Within LDA, vacancy-compensated Mg-doped HfO₂ in the antipolar Pbca structure, 3.12% Mg on cation sites, 1.56% V_O on O sites (film constrained in plane to the (001) net of the polar phase, biaxially strained by +2%, own lowest-energy orientation, alloy modeled by one Hf₃₁MgO₆₃ SQS) (remark: not checked against measurements) is found to have a relative energy with respect to the ferroelectric Pca2_1 film of -27.8 meV per formula unit. antipolar orthorhombic (Pbca) Hf0.5Zr0.5O2 with Ba on 3.12% of the cation sites and compensating vacancies on 1.56% of the O sites (clamped to the polar phase's (111) plane at -1% biaxial strain, in its own lowest orientation, one quasi-random Zr16Hf15BaO63 cell) was studied in PBEsol (remark: not checked against measurements), where its relative energy with respect to the ferroelectric Pca2_1 film equals -19.4 meV per formula unit.